Computed values

With DFT-r2SCAN, we obtain for Fe3Co (space group Imma) an Im ε_inter at ħω = 0.5 eV of 39, an Im ε_inter at ħω = 0.75 eV of 28, an Im ε_inter at ħω = 1 eV of 25, an Im ε_inter at ħω = 1.25 eV of 22, an Im ε_inter at ħω = 1.5 eV of 20 and an Im ε_inter at ħω = 2 eV of 18.